r²SCAN+rVV10 predicts that the (110) facet of ordered Mg₀.₂₅Hg₀.₇₅Te (P4̄3m) (Hg₂Te₂ termination above MgHgTe₂, from the bulk band edges) has an ionization energy of 5.36 eV. r2SCAN gives the (0001) facet of shandite-type Ni₃Tl₂S₂ (S termination above Ni₃Tl) a work function of 5.29 eV. r2SCAN gives the (101̄0) facet of TiMn₂ Laves phase (Mn termination above 2 Ti) an outer atoms move out from slab middle (Mn) of 0.16 Å. r²SCAN+rVV10 with HSE06 band edges predicts that the Sc_Ge defect in Sc₂GeSe₄ (Fd3̄m) (under the most favorable growth conditions for the defect) has a formation energy with Fermi level at valence band top (charge +1) of 0.30 eV and a formation energy with Fermi level at valence band top (charge 0) of 1.53 eV. r²SCAN+rVV10 with HSE06 band edges predicts that the Cr_Zn defect in Sr₂ZnP₂ (Cmc2₁) (under the most favorable growth conditions for the defect) has a formation energy with Fermi level in mid gap of 0.45 eV. r2SCAN gives the (100) surface of Yb2Zn3Ge3 (C2/m) (ending in YbZn over Zn) an outer atoms move out from slab middle (Zn) of -0.38 Å and an outer atoms move out from slab middle (Yb) of 0.02 Å. r2SCAN predicts that the (001) facet of CuAl (P2₁/m) (half a layer of Al termination above Cu) has a work function of 4.44 eV. r2SCAN gives Y in dilute solid solution in lanthanum aluminum germanide (I4₁md) (remark: it replaces La) a heat of solution at saturation of 0.19 eV and a change of volume of -7.6 Å³ per solute atom.